r2SCAN predicts that the Be-Al pair (Beᵢ–Al_Ga) in wurtzite gallium nitride (P6₃mc) (charge +2, Cs symmetry, local vibrational mode: the 2nd highest of 10 found about its light atoms) (remark: further local modes may be missing) has a kinetic energy distribution (KED) fraction for the Be atom in the defect of 0.60, a modal KE fraction (N neighbour, 1.67 Å from defect Be) of 0.10, a modal KE fraction (N neighbour, 1.68 Å from defect Be) of 0.10, a kinetic energy distribution (KED) fraction for the Al atom in the defect of 0.02 and a vibration angle of the defect's Be atom with respect to the c-axis of 90 °.